{"compound": "alpha-aluminium oxide", "space_group": "R-3c, No. 167", "system": "N–Hf defect pair (NO–HfAl), charge -1, spin 1/2, about C1 symmetry, nucleus: O with 3 Al at 1.81 to 2.05 Å and 1 Hf at 2.21 Å, 2.21 Å from the atom with the most spin", "method": "HSE06", "a_iso(¹⁷O) [MHz]": -12.7, "anisotropic ¹⁷O hyperfine coupling constant b (A∥ = a + 2b) [MHz]": -3.82, "spin-up minus spin-down electron count in the atom's Voronoi cell [electrons]": 0.044, "net s-electron spin within the atom's projector augmented-wave sphere [electrons]": 0.001, "N_p↑ − N_p↓ in the atom's PAW sphere [electrons]": 0.010}
{"compound": "iridium (Ir)", "space_group": "Fm-3m, No. 225", "system": "solute Bi atoms", "method": "r2SCAN", "remark": "this method missed its lab check on differences between solutes", "Q_vac (equilibrium, from the most stable site) [eV]": 3.47}